Formula; Space group; System; Method; Remark; Result
AgZrHf2N; P2/m; substitutional C impurity at the N site, 1 out of 6; r2SCAN; -; density of states within about 0.4 eV of the Fermi level 0.467 states/eV per atom
AlGaSeS; P-3m1; neutral Ga antisite on the Al site, pure-element reservoirs, 32-atom supercell; PBEsol+D3(BJ); doubtful: it includes the strain energy of another functional's geometry; defect formation energy 0.2 eV